Simulation summary

At the r²SCAN+rVV10 level, Y3HfBi5 in P63/mcm shows an interband imaginary permittivity ε″ at 3 eV of 16 and an interband imaginary permittivity ε″ at 5 eV of 9.4.

At the r2SCAN level, hexagonal BaRh3In2 in P6/mmm shows an interband imaginary permittivity ε″ at 0.5 eV of 21, an interband imaginary permittivity ε″ at 0.75 eV of 47, an interband imaginary permittivity ε″ at 1 eV of 39, an interband imaginary permittivity ε″ at 1.25 eV of 23, an interband imaginary permittivity ε″ at 1.5 eV of 14 and an interband imaginary permittivity ε″ at 2 eV of 13.

According to r²SCAN+rVV10, rhombohedral Nb2SeS3 in R-3m has an interband imaginary permittivity ε″ at 0.5 eV of 12, an interband imaginary permittivity ε″ at 0.75 eV of 12, an interband imaginary permittivity ε″ at 1 eV of 13, an interband imaginary permittivity ε″ at 1.25 eV of 13, an interband imaginary permittivity ε″ at 1.5 eV of 9.1 and an interband imaginary permittivity ε″ at 2 eV of 4.9.

At the r2SCAN level, NiTeS2 in R-3m shows an interband imaginary permittivity ε″ at 3 eV of 10 and an interband imaginary permittivity ε″ at 5 eV of 4.9.

According to r2SCAN, hexagonal PrCd2 in P6/mmm has an interband imaginary permittivity ε″ at 0.5 eV of 25, an interband imaginary permittivity ε″ at 0.75 eV of 31, an interband imaginary permittivity ε″ at 1 eV of 30, an interband imaginary permittivity ε″ at 1.25 eV of 24, an interband imaginary permittivity ε″ at 1.5 eV of 27 and an interband imaginary permittivity ε″ at 2 eV of 11.

At the r2SCAN level, orthorhombic Zr4PtCu in Cmmm shows an interband imaginary permittivity ε″ at 3 eV of 11 and an interband imaginary permittivity ε″ at 5 eV of 10.

At the r2SCAN level, tetragonal YNi4Al8 in I4/mmm shows an interband imaginary permittivity ε″ at 0.5 eV of 59, an interband imaginary permittivity ε″ at 0.75 eV of 45, an interband imaginary permittivity ε″ at 1 eV of 38, an interband imaginary permittivity ε″ at 1.25 eV of 32, an interband imaginary permittivity ε″ at 1.5 eV of 22 and an interband imaginary permittivity ε″ at 2 eV of 16.

At the r2SCAN level, tetragonal ScTiCo in P4/nmm shows an interband imaginary permittivity ε″ at 0.5 eV of 51, an interband imaginary permittivity ε″ at 0.75 eV of 18, an interband imaginary permittivity ε″ at 1 eV of 18, an interband imaginary permittivity ε″ at 1.25 eV of 22, an interband imaginary permittivity ε″ at 1.5 eV of 29 and an interband imaginary permittivity ε″ at 2 eV of 17.

At the r2SCAN level, PdPt3Si2 in Pmc21 shows an interband imaginary permittivity ε″ at 0.5 eV of 37, an interband imaginary permittivity ε″ at 0.75 eV of 22, an interband imaginary permittivity ε″ at 1 eV of 20, an interband imaginary permittivity ε″ at 1.25 eV of 31, an interband imaginary permittivity ε″ at 1.5 eV of 30 and an interband imaginary permittivity ε″ at 2 eV of 25.

At the r2SCAN level, tetragonal Cu3Ag4 in I4mm shows an interband imaginary permittivity ε″ at 3 eV of 4.8 and an interband imaginary permittivity ε″ at 5 eV of 4.2.

At the r2SCAN level, tetragonal ScNi5Sb in P4/mmm shows an interband imaginary permittivity ε″ at 0.5 eV of 18, an interband imaginary permittivity ε″ at 0.75 eV of 57, an interband imaginary permittivity ε″ at 1 eV of 49, an interband imaginary permittivity ε″ at 1.25 eV of 57, an interband imaginary permittivity ε″ at 1.5 eV of 50 and an interband imaginary permittivity ε″ at 2 eV of 27.

At the r2SCAN level, cubic VMoCr2 in Fm-3m shows an interband imaginary permittivity ε″ at 0.5 eV of 43, an interband imaginary permittivity ε″ at 0.75 eV of 24, an interband imaginary permittivity ε″ at 1 eV of 23, an interband imaginary permittivity ε″ at 1.25 eV of 22, an interband imaginary permittivity ε″ at 1.5 eV of 20 and an interband imaginary permittivity ε″ at 2 eV of 33.

According to r2SCAN, orthorhombic ScMg5Pt6 in Cmmm has an interband imaginary permittivity ε″ at 0.5 eV of 42, an interband imaginary permittivity ε″ at 0.75 eV of 51, an interband imaginary permittivity ε″ at 1 eV of 35, an interband imaginary permittivity ε″ at 1.25 eV of 28, an interband imaginary permittivity ε″ at 1.5 eV of 25 and an interband imaginary permittivity ε″ at 2 eV of 17.

According to r²SCAN+rVV10, monoclinic Ac4NiRhBr2 in P2/m has an interband imaginary permittivity ε″ at 3 eV of 8.5 and an interband imaginary permittivity ε″ at 5 eV of 4.3.

At the r²SCAN+rVV10 level, trigonal BaY2Se3 in P-3m1 shows an interband imaginary permittivity ε″ at 3 eV of 0.85 and an interband imaginary permittivity ε″ at 5 eV of 6.1.

According to r2SCAN, tetragonal Y8GaGe5 in I-4 has an interband imaginary permittivity ε″ at 0.5 eV of 9.6, an interband imaginary permittivity ε″ at 0.75 eV of 25, an interband imaginary permittivity ε″ at 1 eV of 28, an interband imaginary permittivity ε″ at 1.25 eV of 25, an interband imaginary permittivity ε″ at 1.5 eV of 23 and an interband imaginary permittivity ε″ at 2 eV of 15.

At the r2SCAN level, orthorhombic YNb2Ru5B2 in Cmmm shows an interband imaginary permittivity ε″ at 0.5 eV of 26, an interband imaginary permittivity ε″ at 0.75 eV of 16, an interband imaginary permittivity ε″ at 1 eV of 18, an interband imaginary permittivity ε″ at 1.25 eV of 25, an interband imaginary permittivity ε″ at 1.5 eV of 25 and an interband imaginary permittivity ε″ at 2 eV of 30.

At the r2SCAN level, tetragonal Ni2PtSi2 in P4/mbm shows an interband imaginary permittivity ε″ at 3 eV of 13 and an interband imaginary permittivity ε″ at 5 eV of 9.2.

According to r2SCAN, orthorhombic ErPdGa2 in Cmcm has an interband imaginary permittivity ε″ at 3 eV of 11 and an interband imaginary permittivity ε″ at 5 eV of 10.

According to r2SCAN, tetragonal La2Rh4CuGa3 in P-4m2 has an interband imaginary permittivity ε″ at 0.5 eV of 73, an interband imaginary permittivity ε″ at 0.75 eV of 42, an interband imaginary permittivity ε″ at 1 eV of 35, an interband imaginary permittivity ε″ at 1.25 eV of 33, an interband imaginary permittivity ε″ at 1.5 eV of 27 and an interband imaginary permittivity ε″ at 2 eV of 24.

At the r2SCAN level, orthorhombic Sc2CoNiGa4 in Amm2 shows an interband imaginary permittivity ε″ at 3 eV of 12 and an interband imaginary permittivity ε″ at 5 eV of 11.

At the r2SCAN level, orthorhombic Y4Mg2C in Cmmm shows an interband imaginary permittivity ε″ at 0.5 eV of 40, an interband imaginary permittivity ε″ at 0.75 eV of 32, an interband imaginary permittivity ε″ at 1 eV of 31, an interband imaginary permittivity ε″ at 1.25 eV of 25, an interband imaginary permittivity ε″ at 1.5 eV of 19 and an interband imaginary permittivity ε″ at 2 eV of 15.

At the r2SCAN level, orthorhombic MgHfZn6 in Amm2 shows an interband imaginary permittivity ε″ at 0.5 eV of 90, an interband imaginary permittivity ε″ at 0.75 eV of 46, an interband imaginary permittivity ε″ at 1 eV of 35, an interband imaginary permittivity ε″ at 1.25 eV of 31, an interband imaginary permittivity ε″ at 1.5 eV of 31 and an interband imaginary permittivity ε″ at 2 eV of 29.

At the r2SCAN level, cubic MnRh3 in Pm-3m shows an interband imaginary permittivity ε″ at 3 eV of 19 and an interband imaginary permittivity ε″ at 5 eV of 5.2.